Computed values

Crystal  Symmetry  Case  Functional  Mean outward shift of the defect site's first shell of neighbours [Å]  Largest shift of a host atom [Å]
AlCl3 (aluminum chloride)  No. 167  neutral Cl vacancy (V_Cl), 32 atoms per supercell  PBE  0.224  0.257